Calculated properties

We ran DFT-HSE06 on oxygen vacancy near the a-Al2O3/a-InGa3Zn2O8 interface (d = 4.9 Å from interface 1 into a-InGa3Zn2O8, first shell 1 Ga / 1 In / 1 Zn) (remark: one site in one model; a metastable level; the glass itself may hold the carrier; a lower structure may be missing; this method missed its lab check) and found that its E − EV of amorphous InGa3Zn2O8 for the vertical +1 → +2 transition is 1.66 eV, its structural relaxation energy after vertical charging, q = +1 to q = +2 is 1.05 eV and its mass-weighted atomic displacement on charge capture or emission, ΔQ (+2/+1) is 4.0 amu^½ Å.
We ran DFT-HSE06 on an O vacancy near the interface of amorphous HfO2 on amorphous InGa3Zn2O8 (2.5 Å into the amorphous InGa3Zn2O8 from interface 1, at a site bonded to 2 Ga + 1 In) (remark: one site in one model; a metastable level; the glass itself may hold the carrier; not converged with the cell's size; this method missed its lab check; includes rebonding) and found that its E − EV of amorphous InGa3Zn2O8 for the vertical 0 → +1 transition is 0.92 eV, its structural relaxation energy after vertical charging, q = 0 to q = +1 is 1.40 eV and its mass-weighted atomic displacement on charge capture or emission, ΔQ (+1/0) is 19.5 amu^½ Å.